DFT results

| Crystal | Space group | Case | Method | Remark | Result | measured |
|---|---|---|---|---|---|---|
| RbCuS | Cmcm | - | LDA+U | - | mean electronic dielectric constant ε∞ 3.272; polarization-averaged long-wavelength refractive index 1.809 | - |
| RbNaLi2Se2 | P4mm | on the lattice of RbNaLi2S2 | HSE06 | - | theoretical minimum direct energy gap 3.198 eV | - |
| BaAgN2 | P4/mmm | on the lattice of BaAgO2 | r²SCAN | - | ρ0λ within the basal plane 7.552 10⁻¹⁶ Ω m²; (ρλ)_c 12.09 10⁻¹⁶ Ω m² | - |
| Ba2MnTeO6 | Fm-3m | - | BEEF-vdW | not the ground state | enthalpy of formation -2.12 eV per atom | - |
| Y4SeS3Cl4 | Fmm2 | - | HSE06+D3 | - | average bond length from Se to its 4 closest atoms 2.815 Å | - |
| TaNb5Fe2 | I4/mmm | - | r²SCAN | - | transverse elastic wave velocity in the polycrystal 2.424 km/s; Debye characteristic temperature from elastic data 319.4 K | - |
| SrAuAl3 | I4mm | - | PET-OMAD-S (machine-learned potential) | - | B0 68 GPa | - |
| r-BN | R3m | +1.5% biaxial strain in the (0001) plane | PBEsol on HSE06 bands + SOC | - | electron drift mobility at 300 K, perpendicular to the strain plane 171.4 cm² V⁻¹ s⁻¹; directionally averaged hole mobility at 300 K 127.9 cm² V⁻¹ s⁻¹; ⟨μh⟩ in the strained plane (300 K) 178.1 cm² V⁻¹ s⁻¹; hole drift mobility perpendicular to the plane of strain (T = 300 K) 27.43 cm² V⁻¹ s⁻¹ | BN (zincblende, F-43m): electron mobility = 200 cm²/(V s) (n-type, highest achieved, donor density 6e16 cm-3); unstrained BN (cubic, F-43m): hole mobility = 500 cm²/(V s) (300 K) |
| manganese hexafluorotitanate | Fm-3m | - | TPSS | - | volume per atom 15.8 Å3/atom | - |
| Cs2KIn2I5 | C2/m | - | r²SCAN | - | volume per atom 49.2 Å3/atom | - |
| Zr2NiGe | P21/m | - | r²SCAN+rVV10 | - | enthalpy of formation -0.72 eV per atom | - |
| SnGeSe4 | C2/m | - | LDA | - | volume per atom 22.9 Å3/atom | - |
| Cs2BiOF5 | I4mm | - | r²SCAN+D3(BJ)-ATM | - | effective mass of electrons 1.24 m_e | - |
| zirconium trisulfide | P2_1/m | +2% uniaxial strain along [100] | rVV10 | - | wavenumber of the lowest-lying optical phonon at the Brillouin zone centre (negative if imaginary) 75.34 cm-1 | - |
| titanium tin carbide | R3m | on the lattice of Ti2GaC | HSE06 | - | density of states within about 0.2 eV of the Fermi energy 0.291 states/eV per atom; average Fermi velocity 6.675 10⁵ m/s | - |
| HfTiMoZn | F-43m | - | PET-OMat-S (machine-learned potential) | - | B0 136 GPa | - |
| SrMn2P2 | P-3m1 | - | PBEsol+SOC | - | density of states within about 0.2 eV of the Fermi energy 0.677 states/eV per atom; maximum local spin moment 1.786 Bohr magnetons; maximum on-site orbital magnetic moment (absolute value) 0.010 Bohr magnetons | - |
| Hg3NCl3 | Pm | - | r²SCAN | - | theoretical Eg 0.95 eV | - |
| RbInW2O8 | P-3m1 | - | r²SCAN | - | static dielectric constant 5.7 | - |
| Hg2Zn2SSe3 | R3m | - | PBEsol | without LO-TO splitting | maximum zone-center phonon frequency (no LO-TO splitting) 272 cm-1 | - |
| Na3Ag2AuF6 | C2/m | -0.8% biaxial strain in the (001) plane | r²SCAN | without LO-TO splitting | maximum zone-center phonon frequency (no LO-TO splitting) 516 cm-1 | - |
| β-Ga2O3 | C2/m | +3% biaxial strain in the (010) plane, other dimensions held | r²SCAN | - | theoretical minimum direct energy gap 2.600 eV | unstrained Ga2O3 (β, C2/m): smallest direct gap = 4.9 eV (ARPES) |
| Sr2Ca2Mg2P2BiSb | Cm | - | HSE06 | - | theoretical minimum direct energy gap 1.423 eV | - |
| NaAlSnS4 | I-4 | - | SevenNet-l3i5 (machine-learned potential) | without LO-TO splitting | maximum zone-center phonon frequency (no LO-TO splitting) 430 cm-1 | - |
| Pt3Ni2Ag | P4/mmm | - | LDA | doubtful | volume per atom 13.5 Å3/atom | - |
| TiMo3S4Te4 | P3m1 | +1% uniaxial strain along [11-20], other dimensions held | r²SCAN+D3(BJ) | - | density of states within about 0.4 eV of the Fermi energy 0.326 states/eV per atom; strain energy per atom 0.866 meV atom⁻¹; σ (uniaxial, tension positive) 1.343 GPa | - |
| AuCu4Sn | F-43m | - | TPSS | - | density of states within about 0.2 eV of the Fermi energy 0.357 states/eV per atom | - |
| Ta3PtN | Pmmm | - | PBEsol | - | B0 256 GPa | - |
| Zr3Ga | Pm-3n | - | PET-OMAD-S (machine-learned potential) | - | polycrystalline P-wave velocity 4.614 km/s; transverse elastic wave velocity in the polycrystal 2.405 km/s; Debye characteristic temperature from elastic data 295.0 K | - |
| Mg2SSe | P3m1 | - | MN15 | - | theoretical Eg 5.06 eV | - |
| Rb4Ta3NbO12 | Im-3m | - | r²SCAN | - | wavenumber of the lowest-lying optical phonon at the Brillouin zone centre (negative if imaginary) -181.8 cm-1; mean electronic dielectric constant ε∞ 5.366; polarization-averaged long-wavelength refractive index 2.316; birefringence Δn (ne − no) 0.000 | - |
| PbCdSnS3 | P3m1 | - | PBEsol | - | theoretical minimum direct energy gap 0.359 eV | - |